Calculated properties

compound & symmetry & system & theory & remark & result \\
\hline
monoclinic HfO2 & P21/c & interstitial Mo, net spin 1 μB at charge -3 and 0 μB at charge -4 & DD-r2SCAN & one charge is never the lowest (negative U); such values missed their lab check & reorganization energy in charge state -3, from the optimized geometry of charge state -4 1.02 eV; Huang–Rhys S of the final charge state -3 after a vertical transition at the geometry of charge state -4 45; effective phonon energy at charge -3, -3/-4 configuration coordinate 18 meV; reorganization energy in charge state -4, from the optimized geometry of charge state -3 1.06 eV; Huang–Rhys S of the final charge state -4 after a vertical transition at the geometry of charge state -3 49; effective phonon energy at charge -4, -3/-4 configuration coordinate 17 meV \\
α-gallium nitride & - & tungsten atom occupying a gallium lattice site, N↑ − N↓ equivalent to 0 μB at q = +3 and 1 μB at q = +2 & HISS & such values missed their lab check & reorganization energy in charge state +3, from the optimized geometry of charge state +2 0.74 eV; Huang–Rhys S of the final charge state +3 after a vertical transition at the geometry of charge state +2 14; effective phonon energy at charge +3, +3/+2 configuration coordinate 49 meV; reorganization energy in charge state +2, from the optimized geometry of charge state +3 0.72 eV; Huang–Rhys S of the final charge state +2 after a vertical transition at the geometry of charge state +3 14; effective phonon energy at charge +2, +3/+2 configuration coordinate 48 meV \\
baddeleyite (zirconia) & - & ruthenium atom occupying a zirconium lattice site, spin state with total moment 1 μB for defect charge -3 and 0 μB for defect charge -4, metastable form of the defect at charge -4 & HISS & one charge is never the lowest (negative U); it has rearranged away from the named sites; such values missed their lab check & reorganization energy in charge state -3, from the optimized geometry of charge state -4 0.99 eV; Huang–Rhys S of the final charge state -3 after a vertical transition at the geometry of charge state -4 33; effective phonon energy at charge -3, -3/-4 configuration coordinate 24 meV; reorganization energy in charge state -4, from the optimized geometry of charge state -3 0.96 eV; Huang–Rhys S of the final charge state -4 after a vertical transition at the geometry of charge state -3 29; effective phonon energy at charge -4, -3/-4 configuration coordinate 26 meV \\
c-silicon & - & boron on a lattice site adjacent to zinc on a lattice site, N↑ − N↓ equivalent to 0 μB at q = -1 and 1 μB at q = -2 & HISS & the pair isn't bound at some charges; such values missed their lab check & reorganization energy in charge state -1, from the optimized geometry of charge state -2 0.36 eV; Huang–Rhys S of the final charge state -1 after a vertical transition at the geometry of charge state -2 23; effective phonon energy at charge -1, -1/-2 configuration coordinate 16 meV; reorganization energy in charge state -2, from the optimized geometry of charge state -1 0.28 eV; Huang–Rhys S of the final charge state -2 after a vertical transition at the geometry of charge state -1 17; effective phonon energy at charge -2, -1/-2 configuration coordinate 17 meV \\